{"compound": "BiSb3SeTe5", "space_group": "Cm", "system": "(010) surface, 8.5 Å thick film", "method": "PBE+D3(BJ)", "remark": "doubtful: it includes the strain energy of another functional's geometry", "surface formation energy [J m-2]": 0.68}
{"compound": "PdAg2O2", "space_group": "Immm", "system": "neutral Ag-on-Pd antisite (AgPd), 35-atom cell, μi = μi(pure element)", "method": "WC", "remark": "doubtful: it includes the strain energy of another functional's geometry", "formation energy [eV]": 0.76}
{"compound": "HfMoN2", "space_group": "P-6m2", "method": "PET-OMat-S (machine-learned potential)", "B0 [GPa]": 286}
{"compound": "MoWGe2Si2", "space_group": "Amm2", "system": "neutral W-on-Mo antisite (WMo), simulation box of 36 atoms", "method": "DFT-r2SCAN", "mean outward relaxation of the nearest neighbours around the defect [angstrom]": 0.002, "maximum host-atom displacement [angstrom]": 0.007}